First-principles data

formula & case & method & remark & result \\
\hline
bare Cu(110) surface & bis(ethylcyclopentadienyl)ruthenium adsorbed on a full inhibitor layer of (dimethylamino)trimethylsilane (bound by SiMe3(NMe2) → SiC5H14N* + ½ H2; 1.9 per nm²), 1.08 nm² periodic slab model & r²SCAN+rVV10 & not checked against measurements & molecular adsorption energy (negative if bound) -0.84 eV \\
SiOCH model surface of methylated a-SiO2 (2.8 Si-CH3/nm², 1.4 OH/nm²) & reaction C2H3O2* + NH3 → AcOH + NH2* at a full inhibitor layer of acetic acid (bound by AcOH + OH* → C2H3O2* + H2O; 0.7 per nm²), 1.45 nm² periodic slab model & rev-vdW-DF2//r²SCAN+rVV10 & r2SCAN+rVV10 missed its lab check on layers' densities and losses; a higher saddle may lie on the way; one patch of a glass that a learned potential made; the slab may have a lower form & activation barrier (from the adsorbed state) 0.62 eV; transition-state energy (relative to the separated reactants) 0.27 eV \\